Simulation summary

| crystal | space group | system | theory | remark | result |
|---|---|---|---|---|---|
| Li₂AgPb | F4̄3m, #216 | - | GGA-PBEsol | - | DOS near EF (about ±0.2 eV) 0.266 states/eV per atom; Fermi velocity averaged over the Fermi surface 10.16 10⁵ m/s |
| KHF2 | I4/mcm | +1.5% uniaxial strain along [100] | LDA | - | E(ε) − E(0) 0.248 meV/atom; axial stress under uniaxial loading (tensile positive) 0.701 GPa |
| ordered RuGe₀.₇₅Si₀.₂₅ | R3, #146 | - | SevenNet-0+D3(BJ) (machine-learned potential) | - | bulk modulus B0 152 GPa |
| ordered Ga₂Sb₀.₅P₁.₅As | Cm, #8 | -2% biaxial strain in the (001) plane | SevenNet-0 (machine-learned potential) | doubtful: it relaxed to a cell whose proportions differ from the given one's by over 8% | cell volume per atom 22.7 A^3/atom |